1. oxygen vacancy near the GeO2/Ge(001) interface, 5.1 Å into the amorphous GeO2 from interface 2, total charge 0, reaction: Ge-Ge + HF → Ge-F + H-Ge: r2SCAN meta-GGA (remark: one path at one site in one model; may include a change elsewhere in the stack; not checked against measurements) IS energy referenced to the separated reactants, neutral site and gas-phase HF -0.52 eV, apparent activation energy relative to the separated neutral site and gas-phase HF 0.70 eV, final-state energy relative to the isolated neutral site and gas-phase HF -1.35 eV